Simulation summary

SG4 predicts that tetragonal Ca2RhCuN (space group #123) (remark: without LO-TO splitting) has a maximum zone-center phonon frequency (no LO-TO splitting) of 827 1/cm.

TM predicts that tetragonal Mg2ZnO3 (space group #139) (+1.6% uniaxial strain along [001]) has an average volume per atom of 10 Å³/atom.